DFT results

Within r2SCAN meta-GGA, an O atom (bonded to 1 Ga and 2 Zn; 3.46 Å from the defect) at interstitial H (charge -1; as a hydroxyl; nearest metals Zn at 2.5 Å, Ga at 2.6 Å, Ga at 2.6 Å, Zn at 2.7 Å and In at 3.0 Å) in glassy InGaZnO4 (remark: such values missed their lab check; a learned potential made the glass; it may ionize in a larger cell; metals trap two of the electrons, and in HSE06 such forms are almost never as stable as charge +1; includes a lasting rearrangement of the glass; the sign means little, as η is near 1) is found to have a C_Q(¹⁷O) of -2.74 MHz and an EFG tensor asymmetry of 0.93.

An O atom (bonded to 2 In and 3 Zn; 3.15 Å from the defect) at interstitial H (charge -1; as H on metal; nearest metals Zn at 1.7 Å, In at 1.9 Å, In at 2.9 Å, Zn at 3.1 Å and In at 3.5 Å) in amorphous In-Ga-Zn-O (In:Ga:Zn = 5:1:3) was studied in r2SCAN meta-GGA (remark: such values missed their lab check; a learned potential made the glass; usually not the lowest form at this charge; includes a lasting rearrangement of the glass), where its C_Q(¹⁷O) equals 1.85 MHz and its EFG tensor asymmetry equals 0.24.

Within r²SCAN with semicore states, an O atom (bonded to 3 Ga at 1.87 to 1.95 Å) in amorphous In-Ga-Zn-O (In:Ga:Zn = 2:2:1) (defect-free, melt-quenched sample 7) (remark: such values missed their lab check; a learned potential made the glass) is found to have a C_Q(¹⁷O) of 6.48 MHz.